| Formula | System | Method | Remark | log₁₀(k$_{TST}$/s⁻¹) per bond (pure H₂O, 80 °C) | log₁₀(k$_{TST}$/s⁻¹) per bond (pure H₂O, 160 °C) |
|---|---|---|---|---|---|
| Si-O bond breaking by H2O in the water-solvated Si(OH)$_{3}$-OSi(OH)$_{3}$ cluster model of SiO$_{2}$ | no further explicit waters, etchant at 1 mol/L, associative path | ωB97M-V/C-PCM//B3LYP-D4 | this method missed its lab check; the change with temperature is unreliable | -8.5 | -5.6 |